Computed values

ωB97M-V without VV10//ωB97X-D3(BJ) predicts that gaseous Co(MeCp)(CO)2 (name: dicarbonyl(methylcyclopentadienyl)cobalt) (remark: not checked against measurements) has an isotropic static electronic polarizability of 17.9 Å3. r2SCAN ΔSCF on HSE06 geometries predicts that a Ga atom (bonded to 4 As at 2.48 to 2.50 Å; 8.4 Å into the In0.5Ga0.5As from the interface) in a stack of As-terminated In₀.₅Ga₀.₅As(001)/Al₂O₃ heterostructure (remark: atoms' shifts narrowly missed their lab check; one small model of the interface; the alloy is an ordered stand-in) has a Ga 2p chemical shift from the average binding energy in the bulk-like region of the In₀.₅Ga₀.₅As of 0.01 eV. r2SCAN + T-matrix and Boltzmann transport predicts that Si on Al's site in zinc-blende AlAs (space group F-43m) (charge +1, no free-carrier scattering, 1e20 defects/cm³) (remark: this method missed its lab check on dopants that give free carriers; the defect's scattering is probably a little low) has a lattice contribution to the thermal conductivity at 200 K of 115 W m⁻¹ K⁻¹, a lattice contribution to the thermal conductivity at 400 K of 55.6 W m⁻¹ K⁻¹ and a lattice contribution to the thermal conductivity at 600 K of 35.3 W m⁻¹ K⁻¹. rev-vdW-DF2 predicts that substitutional W at a site 3.9 Å below the Pd(100) surface has a height of W relative to the top atomic plane of the clean surface of -3.87 angstrom, a distance of W from the ideal lattice position of 0.01 angstrom, a nearest W–Pd separation of 2.71 angstrom, an atoms-in-molecules (AIM) charge of tungsten of 1.17 e and a largest host-lattice atomic displacement u_max of 0.05 angstrom.